HSE06 hybrid DFT run on rhombohedral Pb3 Se2 Sn2 Te3 in R3m, No. 160 finished: mean electron mass = 0.14 m_e
MS0 run on tetragonal Se8 Si2 Ta1 Y1 in I-4m2, No. 119 finished: mean electron mass = 0.22 m_e
HSE06 hybrid DFT run on Ca2In4S7O in R3m finished: mean electron mass = 0.28 m_e
r2SCAN meta-GGA run on rhombohedral Ca1 S1 Sr1 Te1 in R3m, No. 160 finished: mean electron mass = 0.40 m_e
DFT-LDA run on tetragonal H1 Na1 Rb2 Te1 in P4/mmm, No. 123 finished: mean electron mass = 0.38 m_e
LMBJ run on monoclinic Ca1 Cd2 Ga2 N4 in Cm, No. 8 finished: mean electron mass = 0.23 m_e
r2SCAN meta-GGA run on monoclinic H2 Rb1 Si1 in C2, No. 5 finished: mean electron mass = 0.49 m_e
GGA-PBEsol run on tetragonal B2 Mg1 S4 in I4/m, No. 87 finished: mean electron mass = 0.60 m_e
optB88-vdW run on monoclinic Cd2 Sn1 Te4 Tl2 in C2/m, No. 12 finished: mean electron mass = 0.17 m_e
r2SCAN meta-GGA run on monoclinic Ba8 Ge1 O16 Si3 in Pm, No. 6 finished: mean electron mass = 0.55 m_e
r2SCAN meta-GGA run on rhombohedral Al2 Ga3 P4 Sb1 in R3m, No. 160 (remark: doubtful) finished: mean electron mass = 0.15 m_e
r2SCAN meta-GGA run on rhombohedral Ca1 O2 Zn1 in R-3m, No. 166 finished: mean electron mass = 0.55 m_e
r2SCAN meta-GGA run on orthorhombic Ga1 In3 Te4 in Cmcm, No. 63 (remark: doubtful: the gap is so narrow that the bands may be inverted) finished: mean electron mass = 0.17 m_e
rVV10 run on monoclinic Cl3 I1 Sb4 Se4 in Cm, No. 8 finished: mean electron mass = 0.25 m_e
r2SCAN meta-GGA run on hexagonal Au1 Ir1 O2 in P63/mmc, No. 194 finished: mean electron mass = 0.62 m_e
GGA-PBEsol run on monoclinic Cs3 Cu2 P2 Rb1 in Pm, No. 6 finished: mean electron mass = 0.38 m_e
rVV10 run on monoclinic As8 Ge7 Se8 Sn1 in P2, No. 3 finished: mean electron mass = 0.31 m_e
HISS run on orthorhombic As1 P1 Sn1 Zn1 in I212121, No. 24 finished: mean electron mass = 0.09 m_e
HSE06 hybrid DFT run on cubic As1 Ni1 Sc1 in F-43m, No. 216 (remark: doubtful) finished: mean electron mass = 0.75 m_e
r2SCAN+rVV10 run on orthorhombic Hg2 In1 K1 Se4 in I222, No. 23 finished: mean electron mass = 0.26 m_e
GGA-PBEsol run on CsTlIn2Cl4 in P2/m (remark: doubtful) finished: mean electron mass = 0.42 m_e
r2SCAN meta-GGA run on orthorhombic Pb2 S1 Se1 Sn1 Te1 in Imm2, No. 44 (remark: doubtful) finished: mean electron mass = 0.15 m_e
DFT-LDA run on cubic F6 Mg1 Rb2 Zn1 in Fm-3m, No. 225 finished: mean electron mass = 0.50 m_e
r2SCAN meta-GGA run on trigonal La2 Na2 S1 Se3 in P3m1, No. 156 finished: mean electron mass = 0.67 m_e
SOGGA run on rhombohedral Bi1 Mg4 P2 Rb1 in R-3m, No. 166 finished: mean electron mass = 0.11 m_e
rVV10 run on monoclinic Cr4 S7 Se1 in Cm, No. 8 (remark: doubtful: the gap is so narrow that the bands may be inverted) finished: mean electron mass = 1.34 m_e
r2SCAN meta-GGA run on rhombohedral Mg1 Pb2 Te4 Zn1 in R3m, No. 160 finished: mean electron mass = 0.51 m_e
DFT-LDA run on trigonal As1 B3 P1 Sb1 in P3m1, No. 156 finished: mean electron mass = 0.31 m_e
BLYP run on cubic Ca1 O4 Sc2 in Fd-3m, No. 227 finished: mean electron mass = 0.94 m_e
EV93 run on trigonal Bi1 Cd1 Cl6 K1 in P312, No. 149 finished: mean electron mass = 1.35 m_e
GGA-PBEsol run on orthorhombic Mg1 O4 Sc2 in Cmce, No. 64 finished: mean electron mass = 1.11 m_e
GGA-PBEsol run on rhombohedral Be5 S1 Te4 in R3m, No. 160 finished: mean electron mass = 0.38 m_e